Computed values

## dissociation of adsorbed CH2C(C)C(C)CH2 into 2 adsorbed CH2CC on Ru(10-15)
harmonic transition-state theory on r2SCAN+rVV10//rev-vdW-DF2 results
remark: the same calculation in rev-vdW-DF2 missed its lab check on barriers
log10(kf/s⁻¹) at 200 °C: 3.3
log10(kf/s⁻¹) at 300 °C: 5.1
log10(kf/s⁻¹) at 400 °C: 6.4
log10 of the reverse rate coefficient in s⁻¹ per surface site at 300 °C, for unit coverages of the reacting species: -0.8

## the reaction MoCp(CO)2(NO)* + H* → Mo(CO)2(NO)* + CpH* on Mo(110) precovered with 4.6 H per nm², 1.75 nm² cell
harmonic transition-state theory on rev-vdW-DF2 results
remark: this method missed its lab check on clean surfaces' barriers; the barrier may be too high, as the path starts above the reactants' lowest state; the path may rise further; only an estimate, as no saddle converged; may be too fast, as any rise to the separated fragments isn't counted; further bonds break past the saddle
common logarithm of the rate constant of the forward reaction in s⁻¹ per site, at 200 °C and unit coverages: -21.5
common logarithm of the rate constant of the forward reaction in s⁻¹ per site, at 300 °C and unit coverages: -15.0
common logarithm of the rate constant of the forward reaction in s⁻¹ per site, at 400 °C and unit coverages: -10.4